crystal, system, functional, remark, result
two-atom system of uncharged Ar and Cd in free space, "lowest-energy electronic solution found, classical scattering integral over the repulsive part of the pair potential, energy as ECM", scalar-relativistic LDA, not checked against measurements; the basis may hold a barely bound electron too tightly, MTCS at 3000 eV 0.655 Å²
an isolated pair of neutral Tc and Ru atoms, "lowest electronic state found, classical scattering by the repulsive part of the potential, by centre-of-mass energy", scalar-relativistic PBE0, not checked against measurements, MTCS at 100 eV 4.37 Å²; MTCS at 300 eV 2.98 Å²; MTCS at 1000 eV 1.77 Å²; MTCS at 3000 eV 0.955 Å²
an isolated pair of neutral Al and Se atoms, "lowest electronic state found, classical scattering by the repulsive part of the potential, by centre-of-mass energy", scalar-relativistic MP2, not checked against measurements, MTCS at 100 eV 3.31 Å²; MTCS at 300 eV 1.89 Å²
an isolated pair of neutral Ga and Cs atoms, "lowest electronic state found, classical scattering by the repulsive part of the potential, by centre-of-mass energy", scalar-relativistic Hartree-Fock, not checked against measurements, MTCS at 100 eV 5.04 Å²; MTCS at 300 eV 3.04 Å²; MTCS at 1000 eV 1.68 Å²; MTCS at 3000 eV 0.880 Å²
two-atom system of uncharged P and Nb in free space, "lowest-energy electronic solution found, classical scattering integral over the repulsive part of the pair potential, energy as ECM", scalar-relativistic ωB97M-V, not checked against measurements, MTCS at 100 eV 3.83 Å²; MTCS at 300 eV 2.32 Å²; MTCS at 1000 eV 1.13 Å²; MTCS at 3000 eV 0.541 Å²
two-atom system of uncharged Si and Ru in free space, "lowest-energy electronic solution found, classical scattering integral over the repulsive part of the pair potential, energy as ECM", scalar-relativistic MP2, "not checked against measurements; far from CCSD(T), as second order isn't enough", MTCS at 100 eV 3.57 Å²; MTCS at 300 eV 2.24 Å²; MTCS at 1000 eV 1.12 Å²; MTCS at 3000 eV 0.539 Å²
two-atom system of uncharged He and Te in free space, "lowest-energy electronic solution found, classical scattering integral over the repulsive part of the pair potential, energy as ECM", scalar-relativistic PBE0, not checked against measurements, MTCS at 100 eV 1.82 Å²; MTCS at 300 eV 0.917 Å²; MTCS at 1000 eV 0.369 Å²; MTCS at 3000 eV 0.137 Å²
two-atom system of uncharged Mg and I in free space, "lowest-energy electronic solution found, classical scattering integral over the repulsive part of the pair potential, energy as ECM", scalar-relativistic LDA, not checked against measurements, MTCS at 100 eV 3.94 Å²; MTCS at 300 eV 2.31 Å²; MTCS at 1000 eV 1.17 Å²; MTCS at 3000 eV 0.548 Å²
two-atom system of uncharged Be and Hf in free space, "lowest-energy electronic solution found, classical scattering integral over the repulsive part of the pair potential, energy as ECM", scalar-relativistic MP2, not checked against measurements, MTCS at 100 eV 2.33 Å²; MTCS at 300 eV 1.30 Å²; MTCS at 1000 eV 0.608 Å²; MTCS at 3000 eV 0.269 Å²
two-atom system of uncharged Te and Pb in free space, "lowest-energy electronic solution found, classical scattering integral over the repulsive part of the pair potential, energy as ECM", scalar-relativistic ωB97M-V, not checked against measurements, MTCS at 100 eV 6.08 Å²; MTCS at 300 eV 4.02 Å²; MTCS at 1000 eV 2.35 Å²; MTCS at 3000 eV 1.31 Å²
an isolated pair of neutral Pd and I atoms, "lowest electronic state found, classical scattering by the repulsive part of the potential, by centre-of-mass energy", scalar-relativistic Hartree-Fock, not checked against measurements, MTCS at 100 eV 5.41 Å²; MTCS at 300 eV 3.57 Å²; MTCS at 1000 eV 2.02 Å²; MTCS at 3000 eV 1.09 Å²
two-atom system of uncharged O and Lu in free space, "lowest-energy electronic solution found, classical scattering integral over the repulsive part of the pair potential, energy as ECM", scalar-relativistic PBE0, not checked against measurements, MTCS at 100 eV 2.67 Å²; MTCS at 300 eV 1.69 Å²; MTCS at 1000 eV 0.892 Å²; MTCS at 3000 eV 0.435 Å²
two-atom system of uncharged Sn and Pt in free space, "lowest-energy electronic solution found, classical scattering integral over the repulsive part of the pair potential, energy as ECM", scalar-relativistic r2SCAN, not checked against measurements, MTCS at 100 eV 5.66 Å²; MTCS at 300 eV 3.75 Å²; MTCS at 1000 eV 2.17 Å²; MTCS at 3000 eV 1.22 Å²
two-atom system of uncharged Ge and Lu in free space, "lowest-energy electronic solution found, classical scattering integral over the repulsive part of the pair potential, energy as ECM", scalar-relativistic LDA, not checked against measurements, MTCS at 100 eV 4.48 Å²; MTCS at 300 eV 2.88 Å²; MTCS at 1000 eV 1.64 Å²; MTCS at 3000 eV 0.920 Å²
two-atom system of uncharged Al and Cr in free space, "lowest-energy electronic solution found, classical scattering integral over the repulsive part of the pair potential, energy as ECM", scalar-relativistic ωB97M-V, not checked against measurements, MTCS at 100 eV 3.03 Å²; MTCS at 300 eV 1.74 Å²; MTCS at 1000 eV 0.782 Å²; MTCS at 3000 eV 0.353 Å²
an isolated pair of neutral Li and Fe atoms, "lowest electronic state found, classical scattering by the repulsive part of the potential, by centre-of-mass energy", scalar-relativistic r2SCAN, not checked against measurements, MTCS at 100 eV 1.45 Å²; MTCS at 300 eV 0.729 Å²; MTCS at 1000 eV 0.298 Å²; MTCS at 3000 eV 0.113 Å²